First-principles data

| compound | symmetry | system | theory | remark | result |
|---|---|---|---|---|---|
| cadmium oxide (CdO) | - | (101)-cut slab, thickness of about 10 Å, with substitution of the outermost Cd by Mg | HLE17 | - | IP 6.70 eV |
| francium silver gallium fluoride (Fr2AgGaF6) | #225 | lead atom occupying a gallium lattice site, 1 out of 4 | HSE06 hybrid DFT | doubtful: the moment doesn't fit the electron count, so bands are partly filled on this k-mesh | computed maximum gap around the Fermi energy 3.643 eV; computed HOMO-LUMO gap 0.000 eV; total magnetization of the cell 0.750 μ_B; largest atomic spin magnetic moment 0.098 μ_B |
| Mo3Ir intermetallic | #223 | - | r2SCAN+rVV10 | - | near-Fermi-level density of states (DOS, window half-width ≈ 0.4 eV) 1.064 states/eV per atom |
| gallium niobium oxide (GaNbO4) | #30 | (110) surface plane, slab thickness = 8.5 Å | TASK | - | conduction band minimum below the vacuum level 4.43 eV |
| titanium nitride (Ti4N) | #221 | neutral titanium vacancy defect (12-fold site), 35-atom host supercell | DFT (PBEsol) | - | near-Fermi-level density of states (DOS, window half-width ≈ 0.4 eV) 0.978 states/eV per atom |
| RuCo2Ni2Al5 intermetallic | #99 | - | MACE-MPA-0 (machine-learned potential) | - | volume per atom 12.2 Å3/atom |
| Rb2ZrBr3Cl3 | Fmm2 | - | r2SCAN meta-GGA | - | formation energy -2.13 eV atom⁻¹ |
| Hf3VTe8 | R-3m | sheet, 2 layers | r2SCAN+D3(BJ) | doubtful | cleavage energy Ecl 0.03 J/m2 |
| CaPtP | P-6m2 | - | HSE06 hybrid DFT | - | near-Fermi-level density of states (DOS, window half-width ≈ 0.2 eV) 0.314 states/eV per atom; mean Fermi speed 8.703 10⁵ m/s |
| lead cadmium tin telluride (Pb2CdSnTe4) | #160 | (11-20) surface plane, slab thickness = 6.7 Å | r2SCAN meta-GGA | - | specific surface energy 0.36 J/m2 |
| MoVSe2Te2 | #156 | tungsten atom occupying a molybdenum lattice site, 1 out of 4 | r2SCAN meta-GGA | - | near-Fermi-level density of states (DOS, window half-width ≈ 0.4 eV) 0.225 states/eV per atom; spin polarization around the Fermi energy 15.93 %; total magnetization of the cell 3.975 μ_B; largest atomic spin magnetic moment 1.134 μ_B |
| ordered Ag2Te0.5Se2.5 | #87 | - | PET-OMat-S (machine-learned potential) | - | volume per atom 22.4 Å3/atom |